DFT results

Within r²SCAN on HSE06 geometries, the Be-C pair (BeAl–CN) in wurtzite aluminum nitride (space group P6_3mc, #186) (charge -1, spin 1/2, about C3v symmetry) is found to have a net spin on all the Al atoms of 0.06 electrons, a net spin on all the Be atoms of 0.09 electrons, a net spin on all the C atoms of 0.65 electrons and a net spin on all the N atoms of 0.21 electrons.
Nb on Hf's site next to Y on Hf's site in monoclinic HfO2 (space group P21/c) (charge -1, spin 1/2, about C1 symmetry, nucleus: O with 1 Hf at 2.01 Å, 1 Nb at 2.02 Å and 1 Y at 2.27 Å, 2.02 Å from the atom with the most spin) was studied in DD-PBE0 on HSE06 geometries, where its isotropic ¹⁷O hyperfine coupling a equals 3.20 MHz, its axial ¹⁷O hyperfine coupling b (A∥ = a + 2b) equals -4.93 MHz, its quadrupole coupling eQVzz/h of ¹⁷O equals -1.90 MHz and its net spin on the atom (in its Voronoi cell) equals 0.040 electrons.
Within PBE0-D3(BJ)//ωB97X-D3(BJ), the gas-phase protolysis W(CH3)5(NH2) + NH3 → W(CH3)4(NH2)2 + CH4 (remark: the same calculation in ωB97M-V missed its lab check on activation energies) is found to have an activation enthalpy at 298 K (from separated reactants, singlet path) of 51.0 kJ/mol.
SiH2Cl2 on Si-terminated C54 TiSi2(111) with 5.9 preadsorbed I atoms per nm² (1.36 nm² cell) was studied in r²SCAN+rVV10//rev-vdW-DF2 (remark: the same calculation in rev-vdW-DF2 missed its lab check on clean surfaces; the surface itself rearranges; the layer rearranges into a lower form than its reference; an adsorbed state may be short-lived; it binds differently on the clean surface), where its change in adsorption energy from the clean surface (positive if weaker) equals 0.04 eV.